La$_4$AuBr$_5$ (010) (C2/m), 8.1 Å thick film; r²SCAN+SOC; near-Fermi-level density of states (DOS, window half-width ≈ 0.2 eV) 0.629 states/eV per atom
TiNi$_2$CuAl$_2$ (010) (Amm2), 4.2 Å thick film; r²SCAN+rVV10; near-Fermi-level density of states (DOS, window half-width ≈ 0.2 eV) 0.717 states/eV per atom
URh2Ge2 (P4/nmm); PBEsol+SOC (remark: not the ground state; doubtful); magnetic moment per atom 0.25 μ_B/atom
Hf$_2$TiSnTe$_6$S$_2$ (P2/m); r²SCAN+D3(BJ); theoretical band gap E$_g$ 0.00 eV
Ba$_2$OsInO$_6$ (Fm$\bar{3}$m); r2SCAN meta-GGA (remark: not the ground state); highest spin magnetic moment among all atomic sites 1.601 Bohr magnetons
AlLiSe2 (No. 122), (110) facet, film thickness 6.2 Å; LAK; ionization energy 6.24 eV
In3Al2P2As3 (Imm2), neutral As vacancy (next to 2 Al and 2 In), 30-atom cell; WC; theoretical width of the largest electronic gap close to E$_F$ 0.545 eV; theoretical gap between the highest occupied and lowest unoccupied levels 0.000 eV
La$_2$Ni$_4$InGa$_3$ (P$\bar{4}$m2), neutral antisite gallium on the nickel sublattice (site 2 of 3), 30 atoms per supercell, pure elements as reference; r2SCAN meta-GGA; formation energy E$_f$ -0.11 eV